formula  system  functional  remark  result
bare non-crystalline InGaZnO4  C atom (in C5H5Mg; bonded to H, 2 C and Mg; one of 3 alike) of reacted MgCp2 (split into C5H5Mg (on O and Zn) and C5H5 (on In)), at a coverage of 0.86/nm²  r2SCAN ΔSCF on r2SCAN+rVV10 geometries  not checked against measurements; one small patch, and a learned potential made the glass; other products may be lower  core-level C 1s binding-energy shift (relative to C bonded to H, 2 C and Mg in gaseous MgCp2) 0.13 eV; initial-state part of the C 1s shift (relative to C bonded to H, 2 C and Mg in gaseous MgCp2) 1.25 eV; final-state (screening) part of the C 1s shift (relative to C bonded to H, 2 C and Mg in gaseous MgCp2) -1.12 eV
bare (111) face of Cu  one impact of a neutral 25 eV O atom, normal incidence, aimed 0.1 Å from the topmost Cu atom, impact parameters 0.10 Å to top-layer Cu and 1.36 Å to Cu lying 2.1 Å below the top, slab temperature 0 K, depth measured from the topmost host atom (negative above it)  r2SCAN molecular dynamics  one trajectory, not a mean  depth of the projectile (at 24.8 fs) -2.22 Å